1. Cl diffusion along the Σ3 (111)[1-10] symmetric tilt grain boundary in fcc Cu: r²SCAN (remark: this method missed its lab check) relative energy of substitutional Cl, referenced to the most stable Cl state there 0.00 eV, energy difference between the substitutional Cl–vacancy pair on Cu sites and the most stable state of Cl there 0.26 eV